{"formula": "Zn5MgS4Te2", "sg": "Cm, No. 8", "case": "on the lattice of CdZn5S4Te2", "xc": "GLLB-SC", "computed smallest valence-to-conduction band gap at the same k-point [eV]": 1.857}
{"formula": "yttrium aluminum indium oxide (Y2AlInO6)", "sg": "P2_1/c, No. 14", "case": "on the lattice of Sc2AlInO6", "xc": "DFT (r2SCAN)", "computed smallest valence-to-conduction band gap at the same k-point [eV]": 5.967}
{"formula": "α-B", "case": "at 7.5 GPa", "xc": "hybrid DFT (HSE06)", "computed smallest valence-to-conduction band gap at the same k-point [eV]": 2.352, "measured": "B (amorphous): smallest direct gap 1.38 eV (film, from spectral dependence of imaginary permittivity, optical constants)"}
{"formula": "ordered MgS0.25Se0.75", "sg": "Pm-3m, No. 221", "xc": "DFT (PBEsol)", "computed smallest valence-to-conduction band gap at the same k-point [eV]": 1.890}
{"formula": "Zn2MgS2Se", "sg": "I-4m2, No. 119", "xc": "hybrid DFT (HSE06)", "computed smallest valence-to-conduction band gap at the same k-point [eV]": 3.167}
{"formula": "AtBr3", "sg": "Cmc21", "case": "on the lattice of AtCl3", "xc": "rVV10", "computed smallest valence-to-conduction band gap at the same k-point [eV]": 0.715}
{"formula": "HfAuAl", "sg": "F-43m", "case": "+0.5% biaxial strain in the (001) plane", "xc": "hybrid DFT (HSE06)", "computed smallest valence-to-conduction band gap at the same k-point [eV]": 1.096}
{"formula": "Mg4SSeTe2", "sg": "P3m1, No. 156", "xc": "HSE12", "computed smallest valence-to-conduction band gap at the same k-point [eV]": 2.873, "hole effective mass m_h* harmonically averaged over directions [m_0]": 0.520}
{"formula": "Ba4PoTe3", "sg": "Pm-3m, No. 221", "case": "+2.4% biaxial strain in the (001) plane", "xc": "r²SCAN+D4", "computed smallest valence-to-conduction band gap at the same k-point [eV]": 1.951}
{"formula": "AlB4P4Sb", "sg": "Imm2, No. 44", "xc": "hybrid DFT (HSE06)", "remark": "doubtful", "computed smallest valence-to-conduction band gap at the same k-point [eV]": 0.430}
{"formula": "POF", "sg": "P2_1, No. 4", "xc": "rVV10", "computed smallest valence-to-conduction band gap at the same k-point [eV]": 3.997}
{"formula": "Al2CS", "sg": "P-4m2", "case": "at 4.5 GPa", "xc": "DFT (LDA)", "computed smallest valence-to-conduction band gap at the same k-point [eV]": 1.367}
{"formula": "ordered Al0.5Sc0.5N", "sg": "C2/m, No. 12", "case": "+1.5% biaxial strain in the (100) plane", "xc": "hybrid DFT (HSE06)", "computed smallest valence-to-conduction band gap at the same k-point [eV]": 2.445}
{"formula": "chalcopyrite ZnSiSb2", "case": "+1% biaxial strain in the (100) plane", "xc": "DFT (PBEsol)", "computed smallest valence-to-conduction band gap at the same k-point [eV]": 0.495}
{"formula": "Al2STe2", "sg": "Imm2", "case": "on the lattice of Ga2STe2", "xc": "hybrid DFT (HSE06)", "computed smallest valence-to-conduction band gap at the same k-point [eV]": 3.415}
{"formula": "Zn4S3Te", "sg": "P3m1", "xc": "hybrid DFT (HSE06)", "computed smallest valence-to-conduction band gap at the same k-point [eV]": 1.243}